DFT results

Q: What does HSE06@PBE give for RbNaS₃ [Cmc2₁, no. 36]?
A: The calculated band gap is 2.32 eV.

Q: What does DFT-PBEsol give for a chlorine atom occupying a nitrogen lattice site in Zr₂CN [R3̄m, no. 166] (site fraction 1/7)?
A: The substitution energy is 2.86 eV.

Q: What does SevenNet-l3i5 (machine-learned potential) give for a lithium atom occupying a copper lattice site in RhCuAl₄ [I422, no. 97] (site fraction 1/4)?
A: The substitution energy is 0.49 eV.

Q: What does DFT (LDA) give for a (112̄0)-oriented surface of GaAl₂Sb₃ [P3m1, no. 156] (4.4 Å thin film)?
A: The electron affinity is 3.76 eV.